a-InGaZnO₄ model prepared by cooling at 270 K/ps, Zn atom (neighbours O at 1.96, 1.99, 2.01 and 2.03 Å; H at 1.79 Å; nearest metal Ga at 3.06 Å; 1.79 Å from the defect) at interstitial H (charge 0; as H on metal; nearest metals Zn at 1.8 Å, Ga at 2.3 Å, Zn at 2.4 Å, Ga at 2.5 Å and Ga at 3.3 Å)
functional: HSE06 on r2SCAN geometries
remark: a learned potential made the glass; the structure isn't a minimum in HSE06; the isotropic part lacks core polarization; this form is never the stable one in HSE06
isotropic ⁶⁷Zn hyperfine coupling constant: -7.7 MHz
principal ⁶⁷Zn hyperfine coupling constant of smallest magnitude: 9.1 MHz
⁶⁷Zn HFC tensor principal value of intermediate magnitude: -14.7 MHz
⁶⁷Zn hyperfine coupling Azz (largest-magnitude principal value): -17.5 MHz